Simulation summary

Crystal; System; Functional; Remark; Result
single gas-phase pair of neutral Ti and I atoms; lowest-lying state found, unrestricted orbitals; scalar-relativistic MP2; "less sure, as one determinant describes the pair poorly; unlike r2SCAN's"; Nα − Nβ at R = 1.8 Å 3
single gas-phase pair of neutral Pd and Au atoms; lowest-lying state found, unrestricted orbitals; scalar-relativistic r2SCAN; -; "Nα − Nβ at R = 1.1 Å 5; Nα − Nβ at R = 1.2 Å 5; Nα − Nβ at R = 1.4 Å 1; Nα − Nβ at R = 1.5 Å 1; Nα − Nβ at R = 1.6 Å 1; Nα − Nβ at R = 1.8 Å 1"
an isolated pair of neutral V and Fe atoms; lowest electronic state found, spin-unrestricted; scalar-relativistic r2SCAN; -; "Nα − Nβ at R = 0.2 Å 5; Nα − Nβ at R = 0.25 Å 1; Nα − Nβ at R = 0.3 Å 1; Nα − Nβ at R = 0.35 Å 1; Nα − Nβ at R = 0.4 Å 1; Nα − Nβ at R = 0.45 Å 3"
an isolated pair of neutral S and V atoms; lowest electronic state found, spin-unrestricted; scalar-relativistic PBE0; unlike r2SCAN's; "Nα − Nβ at R = 0.2 Å 1; Nα − Nβ at R = 1.1 Å 3; Nα − Nβ at R = 1.3 Å 1; Nα − Nβ at R = 1.4 Å 1"
single gas-phase pair of neutral O and Ca atoms; lowest-lying state found, unrestricted orbitals; scalar-relativistic r2SCAN; spin-contaminated, so the true ground state's may differ; "Nα − Nβ at R = 0.125 Å 0.00; Nα − Nβ at R = 0.15 Å 0.00; Nα − Nβ at R = 0.2 Å 0.00; Nα − Nβ at R = 0.25 Å 0.00; Nα − Nβ at R = 0.3 Å 0.00; Nα − Nβ at R = 0.35 Å 0.00"
single gas-phase pair of neutral Mn and Ga atoms; lowest-lying state found, unrestricted orbitals; scalar-relativistic r2SCAN; -; "Nα − Nβ at R = 1.2 Å 2; Nα − Nβ at R = 1.3 Å 4"
single gas-phase pair of neutral Si and Co atoms; lowest-lying state found, unrestricted orbitals; scalar-relativistic MP2; "less sure, as one determinant describes the pair poorly; unlike r2SCAN's"; "Nα − Nβ at R = 1.8 Å 3; Nα − Nβ at R = 2 Å 3"
single gas-phase pair of neutral Pd and Ir atoms; lowest-lying state found, unrestricted orbitals; scalar-relativistic r2SCAN; -; "Nα − Nβ at R = 0.4 Å 5; Nα − Nβ at R = 0.45 Å 3; Nα − Nβ at R = 0.5 Å 1; Nα − Nβ at R = 0.6 Å 3; Nα − Nβ at R = 0.7 Å 3; Nα − Nβ at R = 0.8 Å 3"
single gas-phase pair of neutral Fe and Ge atoms; lowest-lying state found, unrestricted orbitals; scalar-relativistic ωB97M-V; unlike r2SCAN's; Nα − Nβ at R = 1.2 Å 0.00
single gas-phase pair of neutral Be and Sr atoms; lowest-lying state found, unrestricted orbitals; scalar-relativistic LDA; unlike r2SCAN's; "Nα − Nβ at R = 0.25 Å 0.00; Nα − Nβ at R = 0.3 Å 2; Nα − Nβ at R = 2.6 Å 0.00"
a free neutral Co atom; lowest spin-unrestricted state found; scalar-relativistic r2SCAN; r2SCAN's free Co atom has a configuration that isn't the lowest in CCSD(T); "net number of unpaired spins 3; highest occupied orbital energy -4.22 eV"
single gas-phase pair of neutral Tc and Ru atoms; lowest-lying state found, unrestricted orbitals; scalar-relativistic LDA; unlike r2SCAN's; "Nα − Nβ at R = 0.7 Å 3; Nα − Nβ at R = 2 Å 1"
single gas-phase pair of neutral Mo and Os atoms; lowest-lying state found, unrestricted orbitals; scalar-relativistic MP2; unlike r2SCAN's; "Nα − Nβ at R = 0.6 Å 2; Nα − Nβ at R = 1.2 Å 2"
single gas-phase pair of neutral Sc and Ni atoms; lowest-lying state found, unrestricted orbitals; scalar-relativistic r2SCAN; -; Nα − Nβ at R = 1.8 Å 1
an isolated pair of neutral Sc and Sr atoms; lowest electronic state found, spin-unrestricted; scalar-relativistic r2SCAN; -; "Nα − Nβ at R = 0.25 Å 3; Nα − Nβ at R = 0.3 Å 3; Nα − Nβ at R = 0.4 Å 1; Nα − Nβ at R = 0.45 Å 1; Nα − Nβ at R = 0.5 Å 1; Nα − Nβ at R = 0.6 Å 3"
single gas-phase pair of neutral N and Lu atoms; lowest-lying state found, unrestricted orbitals; scalar-relativistic r2SCAN; -; "Nα − Nβ at R = 0.5 Å 2; Nα − Nβ at R = 0.6 Å 2; Nα − Nβ at R = 0.7 Å 2; Nα − Nβ at R = 0.8 Å 0.00; Nα − Nβ at R = 0.9 Å 0.00; Nα − Nβ at R = 1.3 Å 2"
single gas-phase pair of neutral Rb and Lu atoms; lowest-lying state found, unrestricted orbitals; scalar-relativistic r2SCAN; -; "Nα − Nβ at R = 0.35 Å 0.00; Nα − Nβ at R = 0.4 Å 0.00; Nα − Nβ at R = 0.45 Å 2; Nα − Nβ at R = 0.5 Å 2; Nα − Nβ at R = 0.6 Å 0.00; Nα − Nβ at R = 0.7 Å 0.00"
an isolated pair of neutral Se and Sr atoms; lowest electronic state found, spin-unrestricted; scalar-relativistic r2SCAN; -; "Nα − Nβ at R = 0.3 Å 0.00; Nα − Nβ at R = 0.35 Å 0.00; Nα − Nβ at R = 0.45 Å 0.00; Nα − Nβ at R = 0.5 Å 0.00; Nα − Nβ at R = 0.6 Å 2; Nα − Nβ at R = 0.7 Å 2"
an isolated pair of neutral Zn and Cd atoms; lowest electronic state found, spin-unrestricted; scalar-relativistic r2SCAN; -; "Nα − Nβ at R = 2.4 Å 0.00; Nα − Nβ at R = 2.6 Å 0.00; Nα − Nβ at R = 2.8 Å 0.00; Nα − Nβ at R = 3 Å 0.00"
single gas-phase pair of neutral Rh and W atoms; lowest-lying state found, unrestricted orbitals; scalar-relativistic MP2; "less sure, as one determinant describes the pair poorly; unlike r2SCAN's"; Nα − Nβ at R = 2 Å 1
single gas-phase pair of neutral F and Mn atoms; lowest-lying state found, unrestricted orbitals; scalar-relativistic MP2; unlike r2SCAN's; "Nα − Nβ at R = 0.6 Å 0.00; Nα − Nβ at R = 0.7 Å 0.00; Nα − Nβ at R = 1 Å 0.00; Nα − Nβ at R = 1.4 Å 6"
an isolated pair of neutral Sb and Cs atoms; lowest electronic state found, spin-unrestricted; scalar-relativistic r2SCAN; spin-contaminated, so the true ground state's may differ; "Nα − Nβ at R = 0.4 Å 0.00; Nα − Nβ at R = 0.6 Å 0.00; Nα − Nβ at R = 0.9 Å 0.00"
single gas-phase pair of neutral Al and Fe atoms; lowest-lying state found, unrestricted orbitals; scalar-relativistic PBE0; unlike r2SCAN's; Nα − Nβ at R = 1.2 Å 1
single gas-phase pair of neutral C and Mo atoms; lowest-lying state found, unrestricted orbitals; scalar-relativistic r2SCAN; -; "Nα − Nβ at R = 0.4 Å 0.00; Nα − Nβ at R = 0.45 Å 0.00; Nα − Nβ at R = 0.5 Å 0.00; Nα − Nβ at R = 0.6 Å 0.00; Nα − Nβ at R = 0.7 Å 2; Nα − Nβ at R = 0.8 Å 2"